{"compound": "a-In–Ga–Zn–O with cation ratio In:Ga:Zn = 10:1:1", "system": "In atom (bonded to 5 O; 3.16 Å from the defect) at an O vacancy (charge +2; the missing O was bonded to 3 In; nearest metals In at 1.8 Å, In at 2.4 Å, In at 2.5 Å, In at 3.2 Å and In at 3.3 Å)", "method": "HSE06 on r2SCAN geometries", "remark": "such values missed their lab check, which had only other elements; a learned potential made the glass", "¹¹⁵In quadrupolar coupling constant C_Q [MHz]": 307}
{"compound": "a-In–Ga–Zn–O with cation ratio In:Ga:Zn = 2:3:1", "system": "In atom (with a share of the trapped electrons; neighbours O at 2.17, 2.20 and 2.29 Å; nearest metal In at 2.92 Å; 4.08 Å from the defect) at an O vacancy holding one H (charge -1; as H on metal; the missing O was bonded to 2 In and 2 Ga; nearest metals Ga at 1.8 Å, In at 2.4 Å, Ga at 2.5 Å, In at 3.1 Å and In at 3.3 Å)", "method": "HSE06 on r2SCAN geometries", "remark": "such values missed their lab check, which had only other elements; a learned potential made the glass; it may ionize in a larger cell; metals trap two of the electrons, and in HSE06 such forms are almost never as stable as charge +1", "¹¹⁵In quadrupolar coupling constant C_Q [MHz]": -334, "quadrupole asymmetry parameter η": 0.55}
{"compound": "a-In–Ga–Zn–O with cation ratio In:Ga:Zn = 3:2:1", "system": "In atom (bonded to 5 O; 2.69 Å from the defect) at interstitial H (charge -1; as a hydroxyl; nearest metals In at 2.6 Å, Zn at 2.6 Å, In at 2.7 Å, Ga at 2.8 Å and Ga at 3.0 Å)", "method": "r²SCAN", "remark": "such values missed their lab check, which had only other elements; a learned potential made the glass; it may ionize in a larger cell; metals trap two of the electrons, and in HSE06 such forms are almost never as stable as charge +1", "¹¹⁵In quadrupolar coupling constant C_Q [MHz]": 138, "quadrupole asymmetry parameter η": 0.57}
{"compound": "amorphous In-Zn mixed oxide with a molar In-to-Zn ratio of 2:1", "system": "In atom (neighbours O at 2.07, 2.07, 2.08, 2.13 and 2.23 Å; nearest metal Zn at 3.25 Å; 2.8 Å from the defect) at interstitial H (charge +1; as a hydroxyl; nearest metals Zn at 2.3 Å, In at 2.6 Å, In at 2.7 Å, In at 2.8 Å and In at 3.0 Å)", "method": "HSE06 on r2SCAN geometries", "remark": "such values missed their lab check, which had only other elements; a learned potential made the glass; the sign means little, as η is near 1", "¹¹⁵In quadrupolar coupling constant C_Q [MHz]": -203, "quadrupole asymmetry parameter η": 0.97}
{"compound": "amorphous In-Ga mixed oxide with a molar In-to-Ga ratio of 3:1", "system": "In atom (bonded to 5 O at 2.08 to 2.19 Å), sample 5, generated by quenching, no defect introduced", "method": "r2SCAN with semicore states", "remark": "such values missed their lab check, which had only other elements; a learned potential made the glass", "¹¹⁵In quadrupolar coupling constant C_Q [MHz]": 242}
{"compound": "amorphous In-Ga mixed oxide with a molar In-to-Ga ratio of 2:1", "system": "In atom (bonded to 5 O; 3.62 Å from the defect) at an O vacancy with one H 4.1 Å away (charge -1; as H on metal; the missing O was bonded to 1 In and 2 Ga; the metals nearest to the vacant site are In at 1.6 Å, In at 1.6 Å, In at 2.9 Å, In at 3.2 Å and Ga at 3.5 Å)", "method": "r²SCAN", "remark": "such values missed their lab check, which had only other elements; a learned potential made the glass; metals trap two of the electrons, and in HSE06 such forms are almost never as stable as charge +1", "¹¹⁵In quadrupolar coupling constant C_Q [MHz]": -190, "quadrupole asymmetry parameter η": 0.66}
{"compound": "a-In–Ga–Zn–O with cation ratio In:Ga:Zn = 3:1:1", "system": "In atom (bonded to 5 O; 3.71 Å from the defect) at an O vacancy with one H 3.9 Å away (charge -1; as H on metal; the missing O was bonded to 2 In and 1 Zn; the metals nearest to the vacant site are Ga at 1.1 Å, Zn at 1.8 Å, Zn at 2.0 Å, In at 3.3 Å and Zn at 3.4 Å)", "method": "r²SCAN", "remark": "such values missed their lab check, which had only other elements; a learned potential made the glass; it may ionize in a larger cell; metals trap two of the electrons, and in HSE06 such forms are almost never as stable as charge +1", "¹¹⁵In quadrupolar coupling constant C_Q [MHz]": -338, "quadrupole asymmetry parameter η": 0.25}
{"compound": "amorphous InGaZnO4 (cooled at 3 K/ps)", "system": "In atom (bonded to 5 O at 2.10 to 2.20 Å), defect-free, quenched sample 6", "method": "r2SCAN with semicore states", "remark": "such values missed their lab check, which had only other elements; a learned potential made the glass", "¹¹⁵In quadrupolar coupling constant C_Q [MHz]": 192}
{"compound": "amorphous In-Zn oxide (In:Zn = 5:1)", "system": "In atom (bonded to 5 O; 2.94 Å from the defect) at interstitial H (charge -1; as a hydroxyl; nearest metals Zn at 2.5 Å, In at 2.7 Å, In at 2.9 Å, In at 2.9 Å and In at 3.1 Å)", "method": "r²SCAN", "remark": "such values missed their lab check, which had only other elements; a learned potential made the glass; it may ionize in a larger cell; metals trap two of the electrons, and in HSE06 such forms are almost never as stable as charge +1; includes a lasting rearrangement of the glass", "¹¹⁵In quadrupolar coupling constant C_Q [MHz]": -215, "quadrupole asymmetry parameter η": 0.09}
{"compound": "a-In–Ga–Zn–O with cation ratio In:Ga:Zn = 1:1:2", "system": "In atom (bonded to 5 O; to 6 O without the defect; 3.88 Å from the defect) at an O vacancy with one H 4.8 Å away (charge -1; as H on metal; the missing O was bonded to 1 In and 2 Zn; the metals nearest to the vacant site are In at 1.4 Å, Zn at 2.0 Å, Zn at 2.5 Å, Zn at 3.1 Å and Zn at 3.3 Å)", "method": "LAK on r2SCAN geometries", "remark": "such values missed their lab check, which had only other elements; a learned potential made the glass; metals trap two of the electrons, and in HSE06 such forms are almost never as stable as charge +1", "¹¹⁵In quadrupolar coupling constant C_Q [MHz]": 264}
{"compound": "amorphous In-Zn mixed oxide with a molar In-to-Zn ratio of 1:2", "system": "In atom (bonded to 6 O; 3.96 Å from the defect) at an O vacancy holding one H (charge +1; as H on metal; the missing O was bonded to 2 In and 2 Zn; nearest metals Zn at 1.9 Å, In at 2.3 Å, Zn at 2.6 Å, In at 2.7 Å and Zn at 3.1 Å)", "method": "HSE06 on r2SCAN geometries", "remark": "such values missed their lab check, which had only other elements; a learned potential made the glass", "¹¹⁵In quadrupolar coupling constant C_Q [MHz]": -170}
{"compound": "amorphous In-Ga oxide (In:Ga = 1:1)", "system": "In atom (bonded to 5 O at 2.10 to 2.15 Å), defect-free, quenched sample 6", "method": "r2SCAN with semicore states", "remark": "such values missed their lab check, which had only other elements; a learned potential made the glass", "¹¹⁵In quadrupolar coupling constant C_Q [MHz]": 212}